According to r2SCAN meta-GGA, Ti3Cu2Ga (space group Fd-3m) has a maximum local magnetic moment of 0.69 Bohr magnetons, a magnetisation μ_0M of 0.38 T, a modulus of the electron spin polarization P(E_F) of 50 % and an energy by which FM order is favored over the best competing order of 27 meV per magnetic atom. At the r2SCAN meta-GGA level, CsRh₁₀Al₈Te₂ (space group Amm2, no. 38) (remark: the magnetic order is undecided) shows a maximum local magnetic moment of 0.09 Bohr magnetons, a magnetisation μ_0M of 0.01 T, a modulus of the electron spin polarization P(E_F) of 11 % and an energy by which FM order is favored over the best competing order of 1 meV per magnetic atom.